Simulation summary

reactant complex of the gas-phase protolysis MoH2Cp2 + CH3OH → MoH2(CH3O)Cp + CpH, S = 0 by PBE0-D3(BJ)//ωB97X-D3(BJ) (remark: not checked against measurements) => enthalpy change from the free reactants at 298 K -29.8 kJ mol⁻¹